La4Ni4Fe3RuAl8 [I-42m] by PBEsol (remark: doubtful: the cell and its end members may not have kept one structure) -> alloy formation enthalpy from the P4/nmm parent compounds LaNiRuAl₂ and LaNiFeAl₂ 2.529 meV per atom